Compound & Symmetry & Case & Method & Remark & Result \\
\hline
V3SnN & Pm-3m & - & DFT (LDA) & - & bulk modulus 230 GPa \\
trigonal Ga2AlN3 & P3m1, No. 156 & at 10 GPa & DFT-r2SCAN & - & lowest optical phonon at the zone centre (negative if imaginary) 112.6 cm⁻¹; mean lattice thermal conductivity at 300 K 178.6 W/(m K); lattice thermal conductivity across the c axis at 300 K 199.6 W/(m K); lattice thermal conductivity along the c axis at 300 K 136.5 W/(m K); mean lattice thermal conductivity at 300 K with a single isotope of each element 203.3 W/(m K) \\
orthorhombic Ag2CuAl & Pmmm, No. 47 & - & MACE-MPA-0 (machine-learned potential) & without LO-TO splitting & highest zone-center phonon 218 cm⁻¹ \\
ilmenite-type ZnSiO3 & R-3, No. 148 & - & r2SCANh & - & computed band gap 5.69 eV \\